Computed values

crystal, space group, system, method, result
CsBiNb2O7, Pmc21, -, r²SCAN, crystal density 6.19 g cm⁻³; signed distance to the hull of all other phases (positive above) -5 meV/atom; atomisation energy per atom 5.75 eV atom⁻¹
Mn8 O29 Sr16, "P1, No. 1", -, r2SCAN+U, crystal density 5.23 g cm⁻³; signed distance to the hull of all other phases (positive above) 0 meV/atom
NaYIrO4, Amm2, -, r²SCAN, E_f -2.15 eV atom⁻¹
ReSi, P4/nmm, (112) surface, r²SCAN, surface energy σ 2.20 J/m²
Zn4TeSe3, P-43m, (331) surface, r2SCAN+rVV10, surface energy σ 0.64 J/m²
BaCdTl3, I4mm, -, r²SCAN, crystal density 8.98 g cm⁻³; signed distance to the hull of all other phases (positive above) 2 meV/atom; atomisation energy per atom 2.20 eV atom⁻¹; N(E_F) 0.41 per eV per atom
Bi3 O2 S3, "Cmce, No. 64", -, r2SCAN+rVV10, crystal density 7.72 g cm⁻³; signed distance to the hull of all other phases (positive above) 47 meV/atom; atomisation energy per atom 3.64 eV atom⁻¹; N(E_F) 0.07 per eV per atom
Lu2Ru2O7, Fd-3m, (110) surface, r²SCAN, H₂O adsorption energy at a metal or metalloid cation site -1.47 eV; NH₃ adsorption energy at a metal or metalloid cation site -1.67 eV; E_ads(H₂O) − E_ads(NH₃) on a metal or metalloid ion 0.19 eV
As2 Ge1 Te4, "R-3m, No. 166", -, r2SCAN+rVV10, total magnetic moment per atom 0.00 μ_B/atom
1T-chromium ditelluride, -, -, r2SCAN+D3, crystal density 6.61 g cm⁻³; signed distance to the hull of all other phases (positive above) 21 meV/atom; N(E_F) 0.43 per eV per atom
Cd1 Hg2 S1 Te2, "Cmc2₁, No. 36", Naᵢ defect, "the study of a defect (r2SCAN+rVV10, against HSE06's band edges)", "formation energy of the defect with the Fermi level at mid-gap, under growth conditions that favour it -0.08 eV; interstitial formation energy at mid-gap (elemental reference) -1.68 eV"
Ba1 Mg1 O8 Si2 Sr2, "P-3m1, No. 164", -, r2SCAN+rVV10, calculated band gap 5.77 eV
La5 N4(011), "Immm, No. 71", -, r²SCAN, surface energy σ 0.64 J/m²
Be8Sn8SbAs12P3, C2, -, r2SCANh, E_f -0.25 eV atom⁻¹
Ag1 In2 Li1 S4(102), "I-4, No. 82", -, r2SCAN+rVV10, surface energy σ 0.68 J/m²
Sr1 Te3 Zr1, "Pnma, No. 62", -, HSE06, calculated band gap 0.00 eV
ScAl3N4, Cm, -, evGW0 from r2SCAN, minimum vertical QP gap in eigenvalue-only self-consistent GW with fixed W (evGW0) 5.76 eV
Ba8 La15 Lu1 O32(21-31), "R-3m, No. 166", -, r²SCAN, surface energy σ 0.93 J/m²
TlBF4, Pnma, -, r²SCAN, ion-clamped dielectric constant (r²SCAN) 2.36
CuIn2PS2, I-4m2, -, HSE06, calculated minimum direct band gap 0.99 eV
Co7Pt, Fm-3m, (211) surface, r²SCAN, surface energy σ 2.41 J/m²
Ni7RhSi16, Fm-3m, "(111) surface, no spin", r²SCAN, surface energy σ 1.11 J/m²
rock-salt magnesium monosulfide, "Fm-3m, No. 225", As_S defect, "the study of a defect (r2SCAN, along one configuration coordinate)", full width at half-maximum (FWHM) of the defect-related PL band at 300 K 0.48 eV; Huang–Rhys parameter S of the defect center 16.7
Cu2 S2 Se2 Si1 Zn1, "P1, No. 1", -, r2SCAN+rVV10, shear elastic modulus 35 GPa; Young's modulus (Y) 92 GPa